{"formula": "Sb3GaSe2S2Te2", "sg": "Cm", "xc": "LDA", "remark": "doubtful: it includes the strain energy of another functional's geometry", "energy of mixing from Sb3GaSe4Te2 and Sb3GaS4Te2 in the Cm structure [meV/atom]": 15.08}